| Crystal | Symmetry | Functional | Remark | Result | experiment |
|---|---|---|---|---|---|
| Heusler GeMnNi2 | Fm-3m, #225 | r2SCAN+rVV10 | - | largest atom-resolved magnetic moment 3.65 Bohr magnetons; volume magnetization μ0M 1.06 T; magnitude of the spin polarization at the Fermi level 21 %; energy gain of the FM state over the most stable alternative spin configuration 83 meV per magnetic atom | - |
| orthorhombic Cl2Fe2O3Sr | Immm, #71 | r2SCAN+U | - | largest atom-resolved magnetic moment 3.71 Bohr magnetons; volume magnetization μ0M 0.00 T; energy gain of the FM state over the most stable alternative spin configuration -224 meV per magnetic atom | - |
| KGeRuO5 | C2/c | r²SCAN | - | largest atom-resolved magnetic moment 1.31 Bohr magnetons; volume magnetization μ0M 0.00 T; energy gain of the FM state over the most stable alternative spin configuration -202.9 meV per magnetic atom | - |
| Cu2FeSnS4 | I-42m | r²SCAN | - | largest atom-resolved magnetic moment 3.23 Bohr magnetons; volume magnetization μ0M 0.00 T; energy gain of the FM state over the most stable alternative spin configuration -18 meV per magnetic atom | - |
| monoclinic F3OOs | Cc, #9 | r2SCAN+rVV10 | - | largest atom-resolved magnetic moment 0.88 Bohr magnetons; volume magnetization μ0M 0.00 T; energy gain of the FM state over the most stable alternative spin configuration -170 meV per magnetic atom | - |
| orthorhombic CoGeRh | Cmcm, #63 | GGA-PBEsol | - | largest atom-resolved magnetic moment 1.12 Bohr magnetons; volume magnetization μ0M 0.00 T; magnitude of the spin polarization at the Fermi level 0.0 %; energy gain of the FM state over the most stable alternative spin configuration -39 meV per magnetic atom | - |
| tetragonal MgNi2Sb2V | I-42d, #122 | GGA-PBE | - | largest atom-resolved magnetic moment 1.36 Bohr magnetons; volume magnetization μ0M 0.00 T; magnitude of the spin polarization at the Fermi level 0.0 %; energy gain of the FM state over the most stable alternative spin configuration -2 meV per magnetic atom | - |
| perovskite manganese metagermanate | - | r²SCAN | - | largest atom-resolved magnetic moment 4.14 Bohr magnetons; volume magnetization μ0M 0.00 T; energy gain of the FM state over the most stable alternative spin configuration -29 meV per magnetic atom | MnGeO3 (orthorhombic, Pbca): ordered moment 4.27 μB (for Mn, 1.1 K, Mn II site) |
| orthorhombic Ag2FeO4 | Pnma, #62 | r2SCAN+U | the magnetic order is undecided | largest atom-resolved magnetic moment 3.51 Bohr magnetons; volume magnetization μ0M 0.48 T; magnitude of the spin polarization at the Fermi level 6 %; energy gain of the FM state over the most stable alternative spin configuration 1 meV per magnetic atom | - |
| tetragonal Al2EuTe4 | I422, #97 | r²SCAN | - | largest atom-resolved magnetic moment 6.98 Bohr magnetons; volume magnetization μ0M 0.00 T; energy gain of the FM state over the most stable alternative spin configuration -2 meV per magnetic atom | - |
| Cs2MnCl4F2 | I4/mmm | r2SCAN+U+rVV10 | - | largest atom-resolved magnetic moment 2.68 Bohr magnetons; volume magnetization μ0M 0.00 T; energy gain of the FM state over the most stable alternative spin configuration -3 meV per magnetic atom | - |
| orthorhombic CuI2O2Rb4 | Ibam, #72 | r2SCAN+rVV10 | - | largest atom-resolved magnetic moment 0.58 Bohr magnetons; volume magnetization μ0M 0.00 T; energy gain of the FM state over the most stable alternative spin configuration -8 meV per magnetic atom | - |